{"compound": "tetragonal BaAg2S2", "space_group": "I4_1/amd", "method": "DFT-HSE06", "computed band gap [eV]": 3.18}
{"compound": "monoclinic Pb2HgSn3Se6", "space_group": "C2/m", "system": "-1% uniaxial strain along [010]", "method": "ωB97X", "computed band gap [eV]": 4.33}
{"compound": "Ga2Sb2TeS3Se2", "space_group": "P1", "method": "DFT-HSE06", "computed band gap [eV]": 1.93}
{"compound": "cubic Mg3Cd", "space_group": "Pm-3m", "method": "DFT-r2SCAN", "computed band gap [eV]": 0.00}
{"compound": "Pt3In2Cu", "space_group": "P-3m1", "system": "on the lattice of Pt3Ag2Cu", "method": "DFT-HSE06", "computed band gap [eV]": 0.00}
{"compound": "tetragonal Sr2CuZnN", "space_group": "P4/mmm", "method": "DFT-HSE06", "computed band gap [eV]": 0.00}
{"compound": "YScGe2O7", "space_group": "C2", "method": "r²SCAN50", "computed band gap [eV]": 9.42}
{"compound": "rhombohedral Pb4SSe2Te", "space_group": "R3m", "method": "DFT-HSE06", "computed band gap [eV]": 0.87}
{"compound": "Y3As2Bi", "space_group": "P-3m1", "method": "DFT-HSE06", "computed band gap [eV]": 0.00}
{"compound": "rhombohedral Y2Rh", "space_group": "R-3m", "system": "on the lattice of La2Rh", "method": "TM", "computed band gap [eV]": 0.00}
{"compound": "tetragonal HfZrMoNi", "space_group": "P4mm", "method": "SCAN", "computed band gap [eV]": 0.00}
{"compound": "SrPd2SiAs", "space_group": "I4mm", "system": "on the lattice of SrPd2SiP", "method": "r²SCAN+SOC", "computed band gap [eV]": 0.00}
{"compound": "NaNCO", "space_group": "R3m", "system": "at 2.5 GPa", "method": "DFT-r2SCAN", "computed band gap [eV]": 5.09}
{"compound": "BaCaO4", "space_group": "C2/m", "method": "DFT-r2SCAN", "computed band gap [eV]": 3.00}
{"compound": "monoclinic MgH4O2I2", "space_group": "C2/m", "method": "DFT-r2SCAN", "computed band gap [eV]": 4.41}
{"compound": "alpha-B", "space_group": "R-3m", "experimental value": "B (phase not stated): band gap = 1.6 eV", "method": "B3LYP", "computed band gap [eV]": 2.78}